Calculated properties

oxygen-doped Si$_3$Ge (P-4m2) containing 7.5×10²⁰ cm⁻³ of substitutional O_Si (2.08% of that sublattice), ordered-alloy crystal, periodically repeated neutral dopant, C2v site next to 2 Si and 2 Ge, fixed undoped r2SCAN cell, no spin–orbit coupling
functional: HSE06 on r2SCAN geometries
remark: not checked against measurements
calculated centre of gravity of the impurity band in the band gap above the top of the valence band: 0.92 eV
calculated lowest energy of the dopant-induced band in the gap, referenced to the top of the valence band: 0.71 eV
calculated energy above the VBM of the top of the impurity band in the bandgap: 1.13 eV
in-gap impurity band (IB) occupancy: 0.0 %
degree of localisation on O of the impurity band in the gap: 1 %
projection of the in-gap impurity band onto the atoms adjacent to O: 48 %

Al8SbAs7 [F-43m], interstitial Mn, an ordered alloy
functional: DFT-HSE06
remark: a lower state may be missing; a further charge may be stable; this method missed its lab check
most positive stable charge: 2 e
lowest value of q among the stable charge states: 0.00 e

a regular Si-O bond near the interface of orthorhombic Hf0.5Zr0.5O2(100) on amorphous SiO2, 0.6 Å into the amorphous SiO2 from interface 1, total charge 0, reaction: Si-O + HCl → Si-Cl + H-O
functional: r2SCAN + transition-state theory with a kT/h prefactor
remark: one path at one site in one model; not checked against measurements
log10 k$_f$ (k$_f$ in s⁻¹, ZPE-corrected) at 125 °C: -26.0
log10 k$_f$ (k$_f$ in s⁻¹, ZPE-corrected) at 400 °C: -9.9
zero-point-corrected log10 of the reverse reaction rate in s⁻¹ at 125 °C: -12.5
zero-point-corrected log10 of the reverse reaction rate in s⁻¹ at 400 °C: -1.9

aqueous cleavage of the Si-N bond of Si(OPO(OH)2)(OH)2-NHSiH3 (a cluster model of nitride in phosphoric acid) by H2PO4⁻, 3 extra explicit H2O, [etchant] = 1 M, associative pathway
functional: LC-ωPBE-D3(BJ)/SMD//B3LYP-D4
remark: this method missed its lab check
G(reactant complex) − G(separated reactants) at 25 °C: -41.2 kJ mol⁻¹
first transition-state free energy referenced to the reactants at infinite separation (silicon–oxygen bond formation, 25 °C): -5.6 kJ mol⁻¹
Gibbs energy of the addition intermediate at 25 °C measured from the isolated reactants: -46.4 kJ mol⁻¹
Gibbs free energy of TS2 (Si–N bond cleavage) relative to the separated reactants at 25 °C: -31.4 kJ mol⁻¹
free energy of the product complex with respect to the isolated reactants at 25 °C: -76.1 kJ mol⁻¹

(10$\bar{1}$0) surface of LaCl$_3$, ligand transfer Cl* + Al(CH3)3 → CH3* + AlCl(CH3)2, which hands CH3 to a top La atom (originally bonded to 8 Cl), 1.96 nm² supercell
functional: HSE06-D3(BJ)//r2SCAN+rVV10
remark: not checked against measurements
adsorption energy before reaction (negative if bound): -1.03 eV
reaction energy at infinite separation of both reactants and products: 1.05 eV
reaction energy with products still adsorbed, relative to the separated reactants: 0.30 eV
desorption energy (E$_{des}$) of the gas-phase product: 0.75 eV

rutile O$_2$Ti [P4$_2$/mnm], Ti-site Mo (Mo$_\text{Ti}$), charge 0, spin 1, about C2h symmetry, nucleus: O with 3 Ti at 1.94 to 1.97 Å, 5.44 Å from the atom with the most spin, mean of 2 alike
functional: DFT-HSE06
¹⁷O isotropic hyperfine coupling constant: -0.99 MHz
anisotropic part b of the ¹⁷O hyperfine interaction (A∥ = a$_{iso}$ + 2b): 0.04 MHz
oxygen-17 quadrupole coupling constant (QCC): 1.66 MHz
η$_{EFG}$: 0.81
atomic spin population (Voronoi partitioning): 0.000 electrons
p-projected spin magnetization within the atom's PAW sphere: -0.001 electrons

a-InGaZnO$_4$ surface at a coverage of 6.9 OH/nm², band of the symmetric Si-C stretch of CH3 bonded to Si (one mode per cell) at the reacting site before the step O-H* + O-SiMe2(NMe2)* → (O)2SiMe2* + HNMe2 (earlier: SiMe2(NMe2)2 binds at O-H and loses NMe2 as HNMe2), 1.2 nm² surface cell
functional: rev-vdW-DF2
remark: such values missed their lab check in r2SCAN+rVV10; one small patch, and a learned potential made the glass
harmonic wavenumber: 668 cm⁻¹

hydrolysis of the Si-P bond of Si(OH)$_3$-PH$_2$ (a cluster model of phosphorus-doped silicon) in aqueous solution, associative pathway in pure water, 3 extra explicit H2O
functional: DLPNO-CCSD(T)/CBS//B3LYP-D4 plus ωB97M-V/SMD solvation
remark: this method missed its lab check
activation free energy at 25 °C (largest rise from the reactants or any earlier minimum): 94.9 kJ mol⁻¹
base-10 logarithm of the per-bond Eyring rate (s⁻¹) in neat water at 25 °C: -3.8

amorphous InZnO_x (In/Zn = 1/5), O atom (bonded to 4 Zn; 3.65 Å from the defect) at interstitial H (charge +1; as a hydroxyl; nearest metals Zn at 2.3 Å, Zn at 2.4 Å, Zn at 2.6 Å, Zn at 2.7 Å and Zn at 2.8 Å)
functional: DFT-r2SCAN
remark: such values missed their lab check; a learned potential made the glass; includes a lasting rearrangement of the glass; the sign means little, as η is near 1
¹⁷O quadrupolar coupling constant C_Q: -0.82 MHz
quadrupolar asymmetry: 0.90

2H-S$_2$W, S-site C (C$_\text{S}$), 2H polytype, lattice parameters from experiment, C3v defect in the -1 charge state
functional: DFT-PBEsol
⟨d(C–W)⟩ over 3 W neighbors of the defect C: 2.040 Å

fluorite CaF$_2$, defect pair of a H interstitial and a vacant Ca site (H$_\text{i}$–Va$_\text{Ca}$), charge -1, C2v symmetry, local vibrational mode: the 2nd highest of 4, an asymmetric F-H-F stretch
functional: RPBE at r2SCAN's lattice
vibrational wavenumber in the harmonic approximation using a cell with 72 sites and a single k point: 1342 cm⁻¹

NH$_2$ adsorbed at Ru(10$\bar{1}$5) with 1.2 nm⁻² of pre-adsorbed chd, 1.69 nm² cell, chd: 1,3-cyclohexadiene
functional: r2SCAN+rVV10//rev-vdW-DF2
remark: the same calculation in rev-vdW-DF2 missed its lab check on clean surfaces; the clean surface's cell may differ in width
change in E$_{ads}$ with respect to the pristine surface (positive = less strongly bound): 0.17 eV

substrate-free HfO$_2$ film with a thickness of 6 cation layers, cut parallel to the (010) plane of the polar Pca21 crystal, polar axis c, 2×1 cell, bare, doped with 1 Ti for Hf per 53 Å² cell, dopants in the second cation layer at the face with the higher vacuum level before doping
functional: r2SCAN on r2SCAN+rVV10 geometries
remark: not checked against measurements
E$_{sol}$ vs. TiO$_2$ (rutile, consumed) and HfO$_2$ (monoclinic, released): -0.342 eV per Ti
dopant-induced change in the vacuum energy difference across the slab (surface with higher E$_{vac}$ before doping minus the opposite surface): -0.15 eV

t-phase ZrO$_2$ (P42/nmc) with 6.25% Ho (cation-site basis) and 1.56% compensating O vacancies (O-site basis), no applied stress, one SQS realization with cell contents Zr$_{30}$Ho$_2$O$_{63}$
functional: r2SCAN+rVV10
mean Bader net atomic charge on holmium: 2.22 e
mean Bader net atomic charge on zirconium: 2.70 e
mean Bader net atomic charge on oxygen: -1.35 e

a-SiO$_2$ surface at a coverage of 4.1 OH/nm², band of the antisymmetric C-H stretch of CH3 bonded to C (2 modes per cell) at the reacting site before the step O-H* + O-Si(nPr)Cl2* → (O)2Si(nPr)Cl* + HCl (earlier: Si(nPr)Cl3 binds at O-H and loses Cl as HCl), 1.5 nm² surface cell
functional: r2SCAN+rVV10
remark: such values missed their lab check in r2SCAN+rVV10; one small patch, and a learned potential made the glass
intensity-weighted harmonic frequency ΣI_iω_i/ΣI_i: 3098 cm⁻¹
ν$_{anh}$ (Morse estimate): 2972 cm⁻¹
harmonic frequency ω of the deuterated analog (D for H): 2294 cm⁻¹

zinc-blende CdTe, Te-site N (N$_\text{Te}$)
functional: DD-RSH-CAM
N–Cd nearest-neighbour bond length for charge -1: 2.19 Å
nitrogen displacement from the lattice site in the -1 charge state: 0.01 Å

clean c(4×4)β-reconstructed AlAs(001) surface, reaction H2S(g) → SH* + H* (dissociative adsorption) at the two atoms of one dimer (bare As and bare As), centrally placed dimer of its block, 1.28 nm² slab cell
functional: r2SCAN+rVV10
remark: not checked against measurements
reactant adsorption energy (negative if bound): -0.23 eV
final-state energy referenced to the separated reactants: 0.83 eV

Ge-I, substitutional Mn dopant (Mn$_\text{Ge}$), at the measured lattice, charge -1, spin 2, about Cs symmetry, nucleus: Ge with 4 Ge at 2.42 to 2.46 Å, 4.06 Å from the atom with the most spin, mean of 2 alike
functional: DFT-HSE06
remark: the isotropic part lacks core polarization
isotropic ⁷³Ge hyperfine constant: -2.84 MHz
⁷³Ge axial hyperfine parameter b (defined by A∥ = a + 2b): -0.21 MHz

near-interface Si dangling bond with three Si back-bonds at Al$_2$O$_3$/Si(001), 0.5 Å into the Si from interface 2, the lower (001) face of Si against Al2O3, total charge +1, reaction: Si-H → bare Si + H in a nearby bond
functional: HISS
remark: one path at one site in one model; the same calculation in HSE06 missed its lab check
reverse reaction barrier: 0.85 eV

amorphous Si3N4 with 4.3 F and 4.3 NH per nm², etch step (*N)2SiF2 + Cl(g) → (*N)SiClF2 + *N• (Cl• breaking the Si-N back bond, from the Si side; once the site has reacted with 1 HF), starting geometry around one Si atom: Si-F bonds of 1.58 and 1.58 Å, Si-N bonds of 1.73 and 1.74 Å, in a cell of 1.16 nm²
functional: RPBE//r2SCAN+rVV10
remark: r2SCAN+rVV10 missed its lab check on barriers; a barrierless path may exist; a higher saddle may lie on the way; a lower path may exist; any barrier to the etchant's arrival is left out; its edge-sharing tetrahedra may be unusually reactive; one patch of a glass that a learned potential made; one site of one small amorphous model; semilocal DFT tends to lower or remove radicals' barriers; the product is barely a minimum; the saddle covers only a later part of the step; the saddle covers only part of the step; the surface is metastable, as it has a lower form
activation energy of the reverse reaction: 0.01 eV

monoclinic ZrO2 [P21/c], Si on Zr's site next to a vacancy of O, charge 0, on the O site with 3 Zr at 2.05 to 2.16 Å, atom: Si with 3 O at 1.69 to 1.80 Å, part of the defect
functional: HSE06 ΔSCF on r2SCAN geometries
remark: such values missed their lab check; the frozen core may make Si's shifts 10 to 20% too large
Si 2p core-level binding energy shift relative to substitutional Si on the Zr site in charge state 0: -1.84 eV

one N atom on free-standing monolayer h-BN with a four-atom hole (one B and its three neighbours)
functional: r2SCAN+rVV10
remark: bonds of the sheet break open; only between two bound sites, not for getting free; leaving the opening costs more; changing places with one of the sheet's atoms may be far easier
zero-point vibrational correction to the crossing barrier from the adsorbed minimum: -0.01 eV

hydroxylated monoclinic HfO2(-111), with 2.3 terminal OH and 2.3 bridging OH per nm², loss peak (mostly the bend of OH bonded to two Hf) in the infrared difference spectrum (after less before, reacting groups only, field normal to the surface, 20 cm-1 line width) of the step O-H* + ZrCl4 → O-ZrCl3* + HCl, 1.3 nm² cell
functional: r2SCAN+rVV10
remark: not checked against measurements; the product may have lower forms
IR int. loss (normalized per cell, height-matched single line): 1.5 km/mol

gaseous GaMe3(thf), name: trimethyl(tetrahydrofuran)gallium
functional: binary-encounter-Bethe (BEB) theory on G0W0 levels//ωB97X-D3(BJ)
remark: not checked against measurements
total electron-impact ionization cross section at 10 eV: 0.298 Å²
total electron-impact ionization cross section at 12 eV: 1.00 Å²
total electron-impact ionization cross section at 15 eV: 3.60 Å²
total electron-impact ionization cross section at 20 eV: 9.24 Å²
total electron-impact ionization cross section at 30 eV: 17.6 Å²
total electron-impact ionization cross section at 50 eV: 24.4 Å²